Simulation summary

Compound & Symmetry & Method & Elastic shear modulus [GPa] & Elastic modulus [GPa] \\
\hline
Al4Na3KTe6 & C2/m & r2SCAN & 14 & 36 \\